Calculated properties

Compound, Space group, Case, Method, Remark, Result
WMo5Al2, P-4m2, -, EAM (force field), -, bulk modulus 228 GPa
Bi2ClInS4, C2/m, -, hybrid DFT (HSE06), -, calculated band gap 2.43 eV
hexagonal B2V, -, "-2.4% biaxial strain in the (0001) plane, other dimensions held", DFT (r2SCAN), -, mean distance to the nearest neighbour 1.876 Å; shortest distance from B to its first shell of neighbours 1.683 Å; longest distance from B to its first shell of neighbours 1.683 Å
O2Pu2Te, P-3m1, -, DFT (r2SCAN), -, energy of formation -2.91 eV per atom
C5H4N2O3S2, P-1, -, r2SCAN+D4, doubtful: it includes the strain energy of another functional's geometry, energy of formation -0.45 eV per atom
As3In5PSb, Imm2, -, GFN1-xTB (tight binding), -, volume 29.0 Å³ per atom
Cu2O, Imma, -, DFT-PBEsol, -, density of states within about 0.2 eV of the Fermi level 0.124 states/eV per atom
CaCu2S3SeSi, Cm, -, PBEsol0, -, calculated smallest direct gap 3.575 eV